compound & symmetry & case & method & result \\
\hline
triclinic Sr$_8$P$_5$F & P1, no. 1 & - & HSE06 hybrid DFT & theoretical bandgap 1.54 eV \\
Zr23IrN12 & Pmm2 & - & r2SCAN meta-GGA & heat of formation -1.31 eV per atom \\
monoclinic Ca$_3$CuAg intermetallic & P2$_1$/m, no. 11 & - & r2SCAN+rVV10 & magnetic moment per atom 0.00 μ_B/atom \\
3C-SiC & F-43m, no. 216 & Se atom occupying a C lattice site & the study of a defect in HSE06 (with r2SCAN's lattice and size correction) & E$_C$ − E$_D$ (HSE06) 0.03 eV; HSE06 ionization energy of the deepest defect level, measured from the nearer band edge 0.32 eV \\
tetragonal Ni$_2$LaSbAs (101) & P4/nmm, no. 129 & no spin & r2SCAN meta-GGA & WF 3.11 eV \\
orthorhombic niobium nitride (Nb$_3$N) & Pnma, no. 62 & (031) slab & r2SCAN meta-GGA & WF 4.09 eV \\
orthorhombic Ba$_3$TlOTe & Cmcm, no. 63 & no spin & r2SCAN+rVV10 & volume 34.8 Å3/atom \\
hexagonal lanthanum magnesium zinc phosphide (LaMg$_2$ZnP$_3$) & P6$_3$/mmc, no. 194 & - & HSE06 hybrid DFT & theoretical lowest direct bandgap 2.01 eV; bandgap calculated with spin–orbit coupling (SOC) 1.07 eV \\